Calculated properties

[HSE06 ΔSCF] a-ZrO₂/a-Al₂O₃ stack, Zr atom (bonded to 8 O at 2.06 to 2.57 Å; 2.3 Å into the amorphous ZrO2 from the interface) in a stack (remark: atoms' shifts narrowly missed their lab check; one small model of the interface): core-level Zr 3d binding-energy shift (relative to the mean line inside the amorphous ZrO2) = 0.39 eV
[PBEsol ΔSCF on r2SCAN geometries] monoclinic ZrO2 [P21/c], interstitial O next to interstitial O, charge +2, atom: Zr with 8 O at 2.08 to 2.35 Å, 2.2 Å from the defect (remark: such values missed their lab check, which had only other elements): core-level Zr 3d binding-energy shift (relative to the perfect crystal) = 0.56 eV
[HSE06 ΔSCF] orthorhombic Hf₀.₅Zr₀.₅O₂(100)/amorphous SiO₂ stack, Zr atom (bonded to 6 O at 2.08 to 2.56 Å; 1.7 Å from the defect's centre; 6.3 Å into the orthorhombic Hf0.5Zr0.5O2 from the interface) at an O vacancy (charge -2; 5.7 Å into the orthorhombic Hf0.5Zr0.5O2 from the interface) in a stack (remark: atoms' shifts narrowly missed their lab check; one small model of the interface; the alloy is an ordered stand-in): core-level Zr 3d binding-energy shift (relative to the mean line inside the orthorhombic Hf0.5Zr0.5O2 without the defect) = -2.59 eV
[HSE06 ΔSCF] (001) silicon with ZrO₂ over an interlayer of SiO₂, Zr atom (bonded to 5 O at 1.90 to 2.21 Å; 2.8 Å into the amorphous ZrO2 from the SiO2/ZrO2 interface nearest the channel's lower face) in a stack (remark: atoms' shifts narrowly missed their lab check; one small model of the interface; a final state kept from drawing electrons into an empty level): core-level Zr 3d binding-energy shift (relative to the mean line inside the amorphous ZrO2) = -0.06 eV
[HSE06 ΔSCF on r2SCAN geometries] hafnium zirconium oxide (HfZrO₄) [Pc], Ag_Hf, polar orthorhombic phase, Hf and Zr in alternate (001) planes, charge -3, atom: Zr with 7 O at 1.99 to 2.35 Å, 3.6 Å from the defect (remark: such values missed their lab check, which had only other elements): core-level Zr 3d binding-energy shift (relative to the perfect crystal) = -0.70 eV
[r2SCAN ΔSCF] monoclinic ZrO₂(010) slab contacted on both sides by TiN(001), with a surplus of 5.5 O atoms nm⁻², Zr atom (bonded to 6 O at 2.05 to 2.15 Å; 3.5 Å from the defect's centre; 3.4 Å into the monoclinic ZrO2(010) from the electrode's outer plane) at La on Zr's site (2.8 Å into the monoclinic ZrO2(010) from the electrode's outer plane) in a stack (remark: atoms' shifts narrowly missed their lab check; one small model of the interface; includes a wider rearrangement of the stack; without the defect, a final state screened by an electron from the metal, up to 1 eV under the poorly screened one; a final state screened by an electron from the metal, up to 1 eV under the poorly screened one): core-level Zr 3d binding-energy shift (relative to the same atom without the defect) = -0.22 eV
[r2SCAN ΔSCF] low quartz (SiO₂), Zr_Si–F_O, charge -1, atom: Zr with 3 O at 1.96 to 2.01 Å and 1 F at 1.99 Å, part of the defect (remark: such values missed their lab check, which had only other elements): core-level Zr 3d binding-energy shift (relative to Zr on Si's site at charge 0) = -1.66 eV, initial-state part of the Zr 3d shift (relative to Zr on Si's site at charge 0) = -1.32 eV, final-state (screening) part of the Zr 3d shift (relative to Zr on Si's site at charge 0) = -0.34 eV
[HSE06 ΔSCF] a-ZrO₂/a-SiO₂ stack, Zr atom (bonded to 7 O at 2.03 to 2.23 Å; 6.2 Å into the amorphous ZrO2 from the interface) in a stack (remark: atoms' shifts narrowly missed their lab check; one small model of the interface): core-level Zr 3d binding-energy shift (relative to the mean line inside the amorphous ZrO2) = -0.04 eV
[HSE06 ΔSCF] orthorhombic Hf₀.₅Zr₀.₅O₂(100)/amorphous Al₂O₃ stack, Zr atom (bonded to 6 O at 2.01 to 2.16 Å; 1.6 Å into the orthorhombic Hf0.5Zr0.5O2 from the interface) in a stack (remark: atoms' shifts narrowly missed their lab check; one small model of the interface; the alloy is an ordered stand-in): core-level Zr 3d binding-energy shift (relative to the mean line inside the orthorhombic Hf0.5Zr0.5O2) = -0.20 eV
[LAK ΔSCF on r2SCAN geometries] Pt(111)/a-ZrO₂/Pt(111), Zr atom (bonded to 7 O at 2.06 to 2.40 Å; 4.8 Å into the amorphous ZrO2 from the electrode's outer plane) in a stack (remark: atoms' shifts narrowly missed their lab check; one small model of the interface; the shift's zero is unsure by a few tenths of an eV): core-level Zr 3d binding-energy shift (relative to the mean line 3 to 5.5 Å from the metal in the amorphous ZrO2) = 0.11 eV
[PBEsol ΔSCF on r2SCAN geometries] cubic In₂O₃, Oᵢ–Zr_In, charge +1, on the In site with 6 O at 2.13 to 2.23 Å, atom: Zr with 7 O at 2.09 to 2.21 Å, part of the defect (remark: such values missed their lab check, which had only other elements): core-level Zr 3d binding-energy shift (relative to Zr on In's site at charge +1) = -0.15 eV
[r2SCAN ΔSCF on HSE06 geometries] (001) silicon with Hf₀.₅Zr₀.₅O₂ over an interlayer of SiO₂, Zr atom (bonded to 6 O at 2.01 to 2.48 Å; 4.8 Å into the amorphous Hf0.5Zr0.5O2 from the SiO2/Hf0.5Zr0.5O2 interface nearest the channel's upper face) in a stack (remark: atoms' shifts narrowly missed their lab check; one small model of the interface; a final state kept from drawing electrons into an empty level): core-level Zr 3d binding-energy shift (relative to the mean line inside the amorphous Hf0.5Zr0.5O2) = 0.18 eV